Simulation summary

amorphous Al2O3 layer between (110)-oriented molybdenum electrodes with an additional 6.2 oxygen atoms per square nanometre, Mo atom (bonded to 1 O at 2.47 Å, 1 Cl at 2.48 Å and 9 Mo at 2.53 to 3.23 Å; bonded to the added Cl; in the electrode's outer plane) at interstitial Cl (2.2 Å into the amorphous Al2O3 from the electrode's outer plane) in a stack by r²SCAN ΔSCF (remark: atoms' shifts narrowly missed their lab check; one small model of the interface; the stack has a lower, rebuilt form; includes a wider rearrangement of the stack) => Mo 3d5/2 BE (vs. EF, calibrated to one measured line) 227.90 eV, EB(Mo 3d) − mean EB(Mo 3d, defect-free electrode interior) -0.17 eV
bare Mo(110) surface, surface Mo atom (bonded to 10 Mo, and to 2 C of the adsorbate; level with the adsorbate-free surface's top heavy atom; one of 3 alike) beside intact adsorbed Ru(acac)3, coverage 0.65 × 10¹⁴ cm⁻² by RPBE ΔSCF on r²SCAN+rVV10 geometries (remark: its lab check passed, but had no case like this; partly dissociated, with a bond stretched by over 18%; at best metastable, as a reacted form is lower) => Mo 3d5/2 core-level binding energy relative to EF (calibrated against one experimental peak) 227.66 eV, XPS chemical shift of Mo 3d5/2 from the substrate component -0.24 eV
(SH + H)/Ge(100)-(2×1) (one pair per dimer, all SH on one side of the row), Mo atom (in ClMoO2; bonded to 2 O and Cl, and to S of the surface) of the adsorbed product of the step S-H* + MoO2Cl2 → S-MoO2Cl* + HCl, coverage 0.78 × 10¹⁴ cm⁻² by HSE06 ΔSCF on r²SCAN+rVV10 geometries (remark: its lab check passed, but had no case like this; its calibration, in a metal, may not carry over; the product may have lower forms; less sure, as electrons probably drifted into a level that the hole pulls down; functionals disagree widely; less sure for a transition metal in a compound) => binding energy Eb of the molybdenum 3d5/2 level with respect to the vacuum level of the surface without adsorbates (calibrated to one measured line) 236.72 eV
clean Cu2O(111) surface, Mo atom (bonded to 6 C, and to 2 Cu of the surface) of intact adsorbed Mo(CO)6, coverage 0.81 × 10¹⁴ cm⁻² by HSE06 ΔSCF on r²SCAN+rVV10 geometries (remark: its lab check passed, but had no case like this; another termination may be more stable; the surface is metastable, as it has a lower form; partly dissociated, with a bond stretched by over 18%; includes a rearrangement of the slab; its calibration, in a metal, may not carry over; a bond of the surface opens; less sure, as electrons probably drifted into a level that the hole pulls down; less sure for a transition metal in a compound) => binding energy Eb of the molybdenum 3d5/2 level with respect to the vacuum level of the surface without adsorbates (calibrated to one measured line) 234.12 eV
fluorinated anatase TiO2 (101) with 5.2 terminal F per nm² plus 5.2 bridging F per nm², Mo atom (in Cl2MoO2; bonded to 2 O and 2 Cl, and to 2 F of the surface) of reacted MoO2Cl2 (turned into Cl2FMoO2 (with F from the slab, on F and Ti)), coverage 0.86 × 10¹⁴ cm⁻² by HSE06 ΔSCF on r²SCAN+rVV10 geometries (remark: its lab check passed, but had no case like this; its calibration, in a metal, may not carry over; other products may be lower; less sure, as electrons probably drifted into a level that the hole pulls down; functionals disagree widely; less sure for a transition metal in a compound) => binding energy Eb of the molybdenum 3d5/2 level with respect to the vacuum level of the surface without adsorbates (calibrated to one measured line) 240.86 eV